At the DFT-r2SCAN level, Y2CrPt3Ge4 in #115 shows a largest magnetic moment from the spin density integrated over an atomic sphere of 3.02 μB.
At the DFT-r2SCAN level, MnU2N3 in #71 shows a saturation magnetization of 0.23 T and a degree of spin polarisation at the Fermi energy of 71 %.
At the r2SCAN shifted to the HSE06 gap level, AgZnF5 in #2 shows a long-wavelength refractive index of 2.20, a high-frequency dielectric constant of 4.82, a n(589 nm) of 2.49, a birefringence Δn at long wavelengths of 0.805, an optical birefringence at 589 nm of 1.564 and a photon energy at which the direct absorption coefficient reaches 1 μm⁻¹ of 1.65 eV.
According to DFT-r2SCAN, V4GaC3 in #194 has a V 3d partial density of states at the Fermi level per eV per V atom of 0.68, a Ga 4s partial density of states at the Fermi level per eV per Ga atom of 0.001, a Ga 4p partial density of states at the Fermi level per eV per Ga atom of 0.067 and a C 2p partial density of states at the Fermi level per eV per C atom of 0.025.